crystal, symmetry, theory, remark, formation energy [eV per atom]
SrPtSb, P-6m2, HSE06 hybrid DFT, doubtful: it includes the strain energy of another functional's geometry, -1.08
Co2Fe13Ir, P4/mmm, PET-OMat-S (machine-learned potential), -, -0.03